PBEsol+D3(BJ) predicts that BCl3 (boron trichloride) (space group P63/m) (under 3 GPa) (remark: without LO-TO splitting) has a top optical phonon of 936 cm⁻¹.

CHGNet 0.3.0 (machine-learned potential) predicts that Ti5Ru (space group Cmmm) (+1% strain applied along the [100] axis) (remark: doubtful: it relaxed to a cell whose proportions differ from the given one's by over 8%; without LO-TO splitting) has a top optical phonon of 199 cm⁻¹.

GGA-PBEsol predicts that BaGa2SiN4 (space group I-42m) (remark: without LO-TO splitting) has a top optical phonon of 802 cm⁻¹.

GGA-PBEsol gives Mn2GaGe (space group Fm-3m) (remark: without LO-TO splitting) a top optical phonon of 253 cm⁻¹.

r2SCAN meta-GGA gives CsYSnCl6 (space group P312) (-1.5% biaxial strain parallel to (0001)) (remark: without LO-TO splitting) a top optical phonon of 255 cm⁻¹.

PET-OMat-S (machine-learned potential) predicts that Cr4PdGaS8 (space group F-43m) (remark: without LO-TO splitting) has a top optical phonon of 386 cm⁻¹.

GGA-PBEsol gives Zr5Mo (space group C2/m) (-1.2% biaxial strain parallel to (001)) (remark: without LO-TO splitting) a top optical phonon of 200 cm⁻¹.

GGA-PBEsol gives CsSnGaF6 (space group P1) (-3.6% uniaxial strain along [001]) (remark: without LO-TO splitting) a top optical phonon of 528 cm⁻¹.